Within LDA, V_Ga× (site 4 of 4) in trigonal ordered GaSe0.75S0.25 (P3m1) (cell size N_atoms = 32) (remark: doubtful: the moment doesn't fit the electron count, so bands are partly filled on this k-mesh) is found to have a net spin moment of the cell of 0.545 μB and a largest spin moment on one atom of 0.070 μB.
Within PBE, V_P× (next to 3 Al and 1 Ga) in orthorhombic ordered Ga0.2Al0.8P (Imm2) (cell size N_atoms = 30) (remark: doubtful: the moment doesn't fit the electron count, so bands are partly filled on this k-mesh) is found to have a net spin moment of the cell of 0.889 μB and a largest spin moment on one atom of 0.074 μB.
Within LDA, Pb_In in CuPt-ordered In0.5Ga0.5P (1/7 substitution) (remark: doubtful) is found to have a net spin moment of the cell of 0.232 μB and a largest spin moment on one atom of 0.063 μB.
Within revPBE+D3(BJ), V_Sn× (site 2 of 2) in orthorhombic ordered Sn0.75Si0.25O2 (Cmmm) (cell size N_atoms = 24) is found to have a net spin moment of the cell of 3.999 μB and a largest spin moment on one atom of 0.475 μB.
Within AM05, a neutral H interstitial in KMgP (Cmme) (under -4.5% of biaxial strain in the (110) plane (on the ordered crystal's own axes), 24-atom cell) (remark: doubtful) is found to have a net spin moment of the cell of 0.961 μB.
Within WC, V_Zn× in tetragonal ordered Mg0.5Zn0.5O (P4/mmm) (cell size N_atoms = 32) (remark: doubtful) is found to have a net spin moment of the cell of 0.492 μB and a largest spin moment on one atom of 0.052 μB.
S_Cd× in α-CdSO4 (cell size N_atoms = 24) was studied in PBE+D3(BJ), where its net spin moment of the cell equals 2 μB and its largest spin moment on one atom equals 0.965 μB.
Vac_Li× in orthorhombic Li2VAlO4 (Pmmn) (cell size N_atoms = 32) was studied in r2SCAN+rVV10, where its net spin moment of the cell equals 7 μB and its largest spin moment on one atom equals 1.311 μB.
Mg_Sb in trigonal Cs3Sb2Br9 (P-3m1) (25% Mg doping) was studied in PBE (remark: doubtful), where its net spin moment of the cell equals 0.314 μB and its largest spin moment on one atom equals 0.029 μB.
V_Zn× (site 1 of 4) in monoclinic MgCdZn4O6 (Cm) (cell size N_atoms = 36) was studied in r²SCAN, where its net spin moment of the cell equals 1.995 μB and its largest spin moment on one atom equals 0.281 μB.
Within PBEsol, V_Sb× in tetragonal Ga4P2AsSb (I-4) (cell size N_atoms = 32) (remark: doubtful) is found to have a net spin moment of the cell of 0.399 μB and a largest spin moment on one atom of 0.048 μB.
V_W× in hexagonal ordered Mo0.5W0.5Se2 (P-6m2) (cell size N_atoms = 24) was studied in vdW-DF (remark: doubtful: the moment doesn't fit the electron count, so bands are partly filled on this k-mesh), where its net spin moment of the cell equals 0.744 μB and its largest spin moment on one atom equals 0.125 μB.
Within r²SCAN, V_Al× (4-fold site) in hexagonal ScAl3C3 (P6_3/mmc) (cell size N_atoms = 42) (remark: doubtful: the moment doesn't fit the electron count, so bands are partly filled on this k-mesh) is found to have a net spin moment of the cell of 1.848 μB and a largest spin moment on one atom of 0.232 μB.
Within PBE, Pb_In in a sheet of ordered In0.5Ga0.5Se (1/9 substitution) (remark: doubtful) is found to have a net spin moment of the cell of 0.500 μB and a largest spin moment on one atom of 0.097 μB.
Within r2SCAN+rVV10, Si substituting for As in Na3AsSe3 (P213) (1 in 4) is found to have a net spin moment of the cell of 1 μB and a largest spin moment on one atom of 0.214 μB.
V_Y× in orthorhombic InYSc2N4 (Pmm2) (cell size N_atoms = 32) was studied in LDA (remark: doubtful: the moment doesn't fit the electron count, so bands are partly filled on this k-mesh), where its net spin moment of the cell equals 1.98 μB and its largest spin moment on one atom equals 0.393 μB.
Within r2SCAN+rVV10, V_W× in trigonal MoWSSe3 (P3m1) (cell size N_atoms = 24) (remark: doubtful: the moment doesn't fit the electron count, so bands are partly filled on this k-mesh) is found to have a net spin moment of the cell of 1.125 μB and a largest spin moment on one atom of 0.116 μB.
Ge_B in KBBF (KBe2BO3F2) (R32) (1/4 substitution) was studied in PBEsol, where its net spin moment of the cell equals 1 μB and its largest spin moment on one atom equals 0.098 μB.
Within PBEsol, B_Si in hexagonal SiO2 (P6_322) (1/12 substitution) is found to have a net spin moment of the cell of 1.002 μB.
Within PBE, Al substituting for Cd in CdCr2S4 (I41/amd) (1 in 4) (remark: doubtful: the moment doesn't fit the electron count, so bands are partly filled on this k-mesh) is found to have a net spin moment of the cell of 24 μB and a largest spin moment on one atom of 2.916 μB.
Within PBE+D3(BJ), Br_Se (site 2 of 3) in trigonal In3GaSe3S (P3m1) (ε_biaxial = -1.5%, strain plane (0001) in the ordered-cell basis, doping level 1/12) (remark: doubtful: the moment doesn't fit the electron count, so bands are partly filled on this k-mesh) is found to have a net spin moment of the cell of 0.556 μB and a largest spin moment on one atom of 0.051 μB.
As_Se (next to 3 Al) in orthorhombic ZnAl2Se4 (Ama2) (12.5% As doping) was studied in PBE (remark: doubtful: the moment doesn't fit the electron count, so bands are partly filled on this k-mesh), where its net spin moment of the cell equals 0.875 μB and its largest spin moment on one atom equals 0.228 μB.
V_Al× (4-fold site) in monoclinic Al4GeO8 (C2/m) (cell size N_atoms = 26) was studied in r2SCAN+D3(BJ), where its net spin moment of the cell equals 3 μB and its largest spin moment on one atom equals 0.680 μB.
Mn_Cu in delafossite CuAlO2 (R-3m) (1/7 substitution) was studied in r²SCAN, where its net spin moment of the cell equals 4 μB and its largest spin moment on one atom equals 3.870 μB.